First-principles data

rev-vdW-DF2 predicts that dissociation of adsorbed SiCl3I into SiCl3* and I* on Si-terminated Mo5Si3(110) has a Si-I separation at the saddle point for the dissociating bond of 2.77 Å, a magnitude of the imaginary frequency at the transition state in the rigid-slab approximation of 57 cm⁻¹, a q_Bader(ads) at the TS of -0.29 e and a ZPVE correction to the forward barrier height of -0.02 eV.

PBEsol on rescaled r2SCAN geometries predicts that an unsupported 1.17-nm-thick nanosheet with (10-10) faces, made of Pt2Al3 in P-3m1 (10 atomic layers, both faces Al-terminated) (remark: this method missed its lab check on elements' work functions) has a work function of 3.85 eV.

r2SCAN gives AlN (P63mc) with Sn on 6.25% of the Al sites (3.0×10²¹ cm⁻³) (periodic array of neutral dopants, at the undoped r2SCAN lattice, no spin-orbit coupling) (remark: not checked against measurements; its carriers are neither clearly free nor bound) a theoretical mean height above the valence band edge of the majority-spin impurity band in the forbidden gap of 3.80 eV, a theoretical E_bottom(in-gap impurity band, majority spin) − EV of 3.14 eV, a theoretical energy from the top of the valence band to the top of the majority-spin impurity band within the bandgap of 4.09 eV, a majority-spin in-gap impurity band (IB) filling factor of 97 %, a Sn character of the majority-spin in-gap impurity band of 31 % and a contribution of the atoms neighboring Sn to the majority-spin in-gap impurity band of 54 %.

r2SCAN+rVV10 gives the band of the O-H stretch of hydrogen-bonded OH bonded to two Zn (one mode per cell) at the reacting site after the step O-HfCl3* + H2O → O-HfCl2(OH)* + HCl (earlier: HfCl4 binds at O-H and loses Cl as HCl) on a-InGaZnO4 with 6.9 surface OH sites per nm² (1.2 nm² cell) (remark: such values missed their lab check in r2SCAN+rVV10; one small patch, and a learned potential made the glass; other bonds also changed, which the equation doesn't show; the product may have lower forms) a harmonic normal-mode frequency of 3561 cm⁻¹ and a harmonic wavenumber after deuteration (H → D) of 2593 cm⁻¹.

PBEsol ΔSCF on r2SCAN geometries predicts that Va_Hf–Va_O in zircon-type HfSiO4 (charge 0, atom: Hf with 7 O at 1.97 to 2.22 Å, 3.7 Å from the defect) (remark: such values missed their lab check, which had only other elements; the frozen core may make Hf's shifts 10 to 20% too large) has a binding-energy shift of the Hf 4f photoemission peak from its position in the defect-free material of -0.30 eV.

LAK on r2SCAN geometries gives an O atom (of a hydroxyl; neighbours In at 2.16 Å (which has 6 O), In at 2.19 Å (6 O), In at 2.40 Å (4 O); H at 0.970 Å; 0.97 Å from the defect) at interstitial H (charge -1; as a hydroxyl; nearest metals In at 2.5 Å, In at 2.5 Å, In at 2.6 Å, In at 2.8 Å and Ga at 3.0 Å) in amorphous In-Ga oxide (In:Ga = 1:1) (remark: such values missed their lab check; a learned potential made the glass; metals trap two of the electrons, and in HSE06 such forms are almost never as stable as charge +1; includes a lasting rearrangement of the glass) a ¹⁷O quadrupole coupling constant (C_Q) of -6.38 MHz and an EFG asymmetry parameter η of 0.20.

HISS + transition-state theory with r2SCAN prefactors gives oxygen vacancy (V_O) in amorphous gallium zinc oxide with Ga:Zn = 1:1 (mean over sites) (remark: a learned potential made the glass; not checked against measurements) a lg(k/s⁻¹) of lowest-barrier vacancy hopping at 100 °C in charge state +2 of 1.4.

r2SCAN ΔSCF on r2SCAN+rVV10 geometries predicts that a C atom (in C4H10O2Sb; bonded to 3 H and C; one of 2 alike) of the adsorbed product of the step Si-H* + Sb(OEt)3 → Si-Sb(OEt)2* + EtOH on H-terminated Si(100)-(2×1) (one H per dimer atom) (coverage 0.85 per nm²) (remark: not checked against measurements; the product may have lower forms; less sure, as electrons probably drifted into a level that the hole pulls down) has a core-level C 1s binding-energy shift (relative to C bonded to 3 H and C in gaseous Sb(OEt)3) of -1.01 eV and a final-state (screening) part of the C 1s shift (relative to C bonded to 3 H and C in gaseous Sb(OEt)3) of -1.20 eV.

HSE06 on r2SCAN geometries gives a Ga atom (bonded to 4 O; 3.87 Å from the defect) at interstitial H (charge +1; as a hydroxyl; nearest metals Ga at 2.3 Å, Ga at 2.5 Å, In at 2.5 Å, Ga at 2.6 Å and Ga at 3.0 Å) in amorphous In-Ga-O with In:Ga = 1:5 (remark: such values missed their lab check; a learned potential made the glass) a C_Q(⁷¹Ga) of 25.7 MHz.

rev-vdW-DF2 gives Ir(cyclo[CH2CHCHCHCHCH]) adsorbed on Ir(100) (remark: this method missed its lab check) a reaction energy of formation from solid iridium, gaseous CH4 and gaseous H2 of 4.76 eV.

BEEF-vdW + harmonic transition-state theory on rescaled rev-vdW-DF2 geometries and vibrations predicts that outward diffusion of H at the Mo/Si-terminated tetragonal MoSi2(110) surface (the most weakly bound atom of an adsorbed layer of 9.3 H atoms/nm² (5 per cell), with the others left on the surface, from its most stable site up to 2.15 Å deep to that on the surface, no tunneling) (remark: not checked against measurements) has a log10 of the rate coefficient in 1/s at 200 °C of 10.9, a log10 of the rate coefficient in 1/s at 300 °C of 11.3 and a log10 of the rate coefficient in 1/s at 400 °C of 11.6.

HSE06 predicts that an H interstitial defect near the SiO2–GaN(1-100) interface (3.5 Å into the amorphous SiO2 from interface 2, bonded to 1 O at charge +1, bonded to 1 Si at charge -1) (remark: one site in one model; a metastable level; this method missed its lab check; includes rebonding) has a mass-weighted structural difference between the equilibrium geometries in charge states 0 and -1 of 8.6 amu^½ Å.